Simulation summary

Within PBEsol, ZnGeP2 in C2 is found to have a shear modulus (Hill average) of 50.71 GPa, a Young's modulus (Hill average) of 126.6 GPa, a Poisson's ratio (Hill average) of 0.248, a longitudinal speed of sound in a polycrystal of 5.988 km/s, a transverse speed of sound in a polycrystal of 3.466 km/s and an elastic Debye temperature of 424.3 K. Measurements on ZnGeP2 (chalcopyrite, I-42d) find a Debye temperature of 420 K.
Pb2Ta15O32 in #148 was studied in r2SCAN (remark: doubtful: the cell is unstable against strain in DFT), where its shear modulus (Hill average) equals 31.85 GPa, its Young's modulus (Hill average) equals 87.90 GPa, its elastic constant C11 equals 238.9 GPa, its elastic constant C12 equals 64.93 GPa, its elastic constant C13 equals 81.77 GPa and its elastic constant C33 equals 170.4 GPa.